Q: What does r²SCAN give for the (103) face of Y-Hf-Re compound YHf2Re6 (#141)?
A: The surface energy per unit area is 2.70 J m⁻².

Q: What does r²SCAN give for rubidium lanthanum ruthenium arsenide (RbLaRu4As4) (#123)?
A: The net magnetization is 0.00 μB/atom.